When alpha-lithium zinc orthophosphate is calculated with HSEsol, the calculated min. direct gap is 6.34 eV.
We ran DFT-PBEsol on cochromite (cobalt(II) chromite) and found that its magnetic moment is 0.00 μ_B/atom. As measured, it has a saturation moment per atom of 0.0257 μB (spinel, 4 K).